formula  symmetry  case  experiment  method  result
trigonal Zr3NbAl2N2  P3m1  -  -  r²SCAN  average volume per atom 15.8 Å3/atom
tetragonal Ta2Cr3  I4/mmm  -  -  SevenNet-0 (machine-learned potential)  average volume per atom 14.2 Å3/atom
Ca2TaIr4Si3  P-4m2  -  -  MS-B86bl  formation energy per atom -0.73 eV per atom
hexagonal SrPdGa  P-62m  -  -  r²SCAN  lowest ω_opt(Γ) (< 0 if imaginary) 32.36 1/cm
hcp Co  P63/mmc  spins up-down-up-down  Co (P63/mmc): saturation moment per atom 1.72 μB (bulk)  r²SCAN  net magnetization 0.00 μB/atom
rhombohedral Sc4RhAu2Ga  R-3m  -  -  GGA-PBEsol  average volume per atom 18.1 Å3/atom
orthorhombic Ag2Cu7  Immm  -  -  r²SCAN  average volume per atom 12.8 Å3/atom
cubic Fe4CoRh  F-43m  -  -  GGA-PBEsol  lowest ω_opt(Γ) (< 0 if imaginary) 95.35 1/cm
tetragonal TaPd6Sb  P4/mmm  -  -  GGA-PBEsol  electronic DOS in a window of about ±0.2 eV centered on the Fermi energy 0.588 states/eV per atom; GH 66.49 GPa; VRH Young's modulus 179.0 GPa; elastic constant C11 276.8 GPa; elastic constant C12 161.2 GPa; elastic constant C13 153.6 GPa
tetragonal Fe6Ga2N  P4/mmm  +2.4% biaxial strain in the (001) plane, other dimensions held  -  GGA-PBEsol  electronic DOS in a window of about ±0.2 eV centered on the Fermi energy 0.818 states/eV per atom; spin polarisation near the Fermi level -39.77 %; largest atomic spin magnetic moment 2.293 μ_B; ΔE vs. the undeformed cell 18.68 meV atom⁻¹; direction-averaged in-plane stress σip (positive for tension) 10.71 GPa
InAu2Sb  P4/mmm  -  -  LDA  formation energy per atom 0.01 eV per atom
orthorhombic TiAlO3  Pnma  -1.5% uniaxial strain along [010]  -  r²SCAN  average volume per atom 8.9 Å3/atom
trigonal Mg4Zn2STe5  P3m1  -  -  TM  electronic DOS in a window of about ±0.4 eV centered on the Fermi energy 0.162 states/eV per atom
rhombohedral MgHg2ZnTe4  R3m  -  -  PET-OMat-S (machine-learned potential)  lowest ω_opt(Γ) (< 0 if imaginary) 18.65 1/cm
orthorhombic Ta5Ag3  Cmm2  -  -  r²SCAN  calculated band-gap energy 0.00 eV
CrMnSb2O8  Cmmm  +0.75% shear strain between [010] and [100]  -  AM05  calculated band-gap energy 0.00 eV